compound  symmetry  functional  result
tetragonal MnMg4Te4S  I-4  r²SCAN+rVV10  rms displacement at 298 K (Mg, c) 0.135 Å; rms displacement at 298 K (Mg, perpendicular to c) 0.135 Å; rms displacement at 298 K (Mn, c) 0.140 Å; rms displacement at 298 K (Mn, perpendicular to c) 0.136 Å; rms displacement at 298 K (Te, c) 0.127 Å; rms displacement at 298 K (Te, perpendicular to c) 0.127 Å
monoclinic Zn2P2S7  C2  r2SCAN meta-GGA  rms displacement at 298 K (S, a) 0.113 Å; rms displacement at 298 K (S, b) 0.111 Å; rms displacement at 298 K (S, c) 0.109 Å